Calculated properties

Crystal, Space group, System, Functional, Result
NaPO3, P-1, -, r2SCAN0, computed band-gap energy 8.5 eV
BaPdGe, P2_13, -, r²SCAN, bulk modulus B 62 GPa
In2TeS4, I4/m, -, G0W0 with spin-orbit coupling, computed band-gap energy 2.7 eV
Cs2NpO4, I4/mmm, "neutral V_O center, O-rich", r2SCAN+U, defect formation energy 3.4 eV